First-principles data

When TaNi (R-3m, No. 166) is calculated with DFT-r2SCAN (remark: the magnetic order is undecided), the largest atomic moment is 0.54 μB, the magnetisation is 0.11 T, the size of the spin polarisation at Fermi level is 3 % and the lead of parallel spins over the best other order is 0.0 meV per magnetic atom. We ran DFT-r2SCAN on Nb4O5 (P42/nmc, No. 137) and found that its largest atomic moment is 0.17 μB, its magnetisation is 0.00 T and its lead of parallel spins over the best other order is -13 meV per magnetic atom. We ran DFT-r2SCAN on ScTi2Ga4 (I4/mmm, No. 139) and found that its largest atomic moment is 0.66 μB, its magnetisation is 0.00 T, its size of the spin polarisation at Fermi level is 0.00 % and its lead of parallel spins over the best other order is -11 meV per magnetic atom. We ran DFT-r2SCAN on vanadium antimonate (I41md, No. 109) and found that its largest atomic moment is 1.51 μB, its magnetisation is 0.35 T and its lead of parallel spins over the best other order is 2 meV per magnetic atom. We ran r2SCAN+rVV10 on Zr3Ti2CuBi3 (P63/mcm) (remark: the magnetic order is undecided) and found that its largest atomic moment is 0.32 μB, its magnetisation is 0.00 T, its size of the spin polarisation at Fermi level is 0.00 % and its lead of parallel spins over the best other order is -1 meV per magnetic atom. We ran DFT-r2SCAN on LiNpSb2 (P4/nmm) and found that its largest atomic moment is 3.84 μB, its magnetisation is 0.00 T, its size of the spin polarisation at Fermi level is 0.00 % and its lead of parallel spins over the best other order is -160 meV per magnetic atom. We ran DFT-r2SCAN on SrNi5P2 (Immm) (remark: the magnetic order is undecided) and found that its largest atomic moment is 0.13 μB, its magnetisation is 0.05 T, its size of the spin polarisation at Fermi level is 13 % and its lead of parallel spins over the best other order is 0.0 meV per magnetic atom. We ran DFT-r2SCAN on Mn3CoSi4 (R3, No. 146) and found that its largest atomic moment is 2.10 μB, its magnetisation is 0.79 T, its size of the spin polarisation at Fermi level is 58 % and its lead of parallel spins over the best other order is 34 meV per magnetic atom. When CaEuAgSi3 (Fmmm, No. 69) is calculated with DFT-r2SCAN, the largest atomic moment is 6.78 μB, the magnetisation is 0.00 T, the size of the spin polarisation at Fermi level is 0.00 % and the lead of parallel spins over the best other order is -7 meV per magnetic atom. When Fe4Pt (R-3m, No. 166) is calculated with DFT-r2SCAN, the largest atomic moment is 3.05 μB, the magnetisation is 2.23 T, the size of the spin polarisation at Fermi level is 46 % and the lead of parallel spins over the best other order is 134 meV per magnetic atom. When CoZn3 (I4/mmm, No. 139) is calculated with DFT-r2SCAN, the largest atomic moment is 1.28 μB, the magnetisation is 0.24 T, the size of the spin polarisation at Fermi level is 53 % and the lead of parallel spins over the best other order is 10 meV per magnetic atom. When Mn3Co4Ge (I4/mmm, No. 139) is calculated with DFT-r2SCAN, the largest atomic moment is 3.09 μB, the magnetisation is 1.652 T, the size of the spin polarisation at Fermi level is 91 % and the lead of parallel spins over the best other order is 105 meV per magnetic atom.